DFT results

With MACE-MPA-0 (machine-learned potential), we obtain for AlZnZr2 (Pmmm) a G_VRH of 50.21 GPa, an isotropic Young's modulus in the Voigt–Reuss–Hill (VRH) scheme of 129.2 GPa, a Poisson's ratio νH in the Hill approximation of 0.286, a longitudinal acoustic velocity (polycrystalline average) of 5.275 km/s, a transverse sound velocity vt of the polycrystalline aggregate of 2.885 km/s and a Debye temperature ΘD from the average sound velocity of 359.5 K.

With PET-OMat-S (machine-learned potential), we obtain for Ni6PtCoSi8 (Pm) (-2% (001) biaxial strain) a strain energy per atom of 7.083 meV/atom and an average of the two in-plane principal stresses (tension taken as positive) of -4.648 GPa.

With hybrid DFT (HSE06), we obtain for rocksalt BiNp a theoretical Eg of 0.00 eV.

Calculations on CrMn2AuN (P4/mmm) with PET-OMat-S (machine-learned potential) yield a mean atomic volume of 12.5 Å³/atom.

Calculations on SnZrLaKO6 (I-4) ((110) biaxial strain, ε∥ = +2%, ε⊥ = 0) with HSE06@PBE yield a theoretical Eg (direct) of 5.499 eV.

With SevenNet-0 (machine-learned potential), we obtain for Sc4ZnCuGa2 (P4/mmm) a mean atomic volume of 18.5 Å³/atom.

With r²SCAN+rVV10, we obtain for T-phase FeBiO3 a maximum spin magnetic moment on a single atom of 3.935 μB. In the lab, FeBiO3 (R3c) shows an ordered moment of 3.75 μB (for Fe).

Calculations on V7Nb6 (R-3m) with PET-OMat-S (machine-learned potential) yield a G_VRH of 46.01 GPa, an isotropic Young's modulus in the Voigt–Reuss–Hill (VRH) scheme of 126.4 GPa, a second-order elastic constant C11 of 215.3 GPa, a second-order elastic constant C12 of 129.7 GPa, a second-order elastic constant C13 of 140.8 GPa and a second-order elastic constant C33 of 250.8 GPa.

With MACE-MPA-0 (machine-learned potential), we obtain for VPtAl (P63/mmc) a second-order elastic constant C44 of 15.98 GPa, a Poisson's ratio νH in the Hill approximation of 0.393, a longitudinal acoustic velocity (polycrystalline average) of 4.413 km/s, a transverse sound velocity vt of the polycrystalline aggregate of 1.855 km/s and a Debye temperature ΘD from the average sound velocity of 256.3 K.

Calculations on Cu2Co7Y3 (R-3m) with hybrid DFT (HSE06) yield a mean density of states in a window of roughly ±0.4 eV centred on EF of 0.431 states/eV per atom, a near-EF spin polarization of -4.89 % and a maximum spin magnetic moment on a single atom of 1.992 μB.

With DFT (r2SCAN), we obtain for MnCoFe (Pnma) (+2% strain along the [010] axis, no transverse cell relaxation) a mean nearest-neighbour distance of 2.419 Å, a shortest Fe nearest-neighbour distance of 2.415 Å and a longest Fe–X distance (X = first-shell neighbor) of 2.461 Å.

Calculations on HgZnSSe (P3m1) with Stillinger-Weber (force field) yield a mean atomic volume of 24.0 Å³/atom.